Simulation summary

Task: estimate the hybrid DFT (HSE06) result for C3Mo2NTi2 (space group R-3m, rhombohedral) (lattice fixed to that of Ti2Cr2C3N).
Answer: DOS near E_F (about ±0.2 eV) 0.214 states/eV per atom